First-principles data

wurtzite AlN (space group P63mc), Cl substituting for N, 1 in 36 | r²SCAN+D3(BJ)-ATM | substitution energy E_sub: 8.60 eV